## CCHCHCHCCHO(ads) → CCCHCHCCHO(ads) + H(ads) on the Mo(111) surface
RPBE//rev-vdW-DF2 results
activation barrier from the adsorbed reactant: 0.30 eV

## C2H5* dissociation into CH3* and CH2* on Ru(10-11)
rev-vdW-DF2 results
remark: this method missed its lab check
activation barrier from the adsorbed reactant: 0.92 eV